Calculated properties

MnVTe<sub>3</sub> (space group P-31c) | r²SCAN | cell volume per atom: 26.2 Å3/atom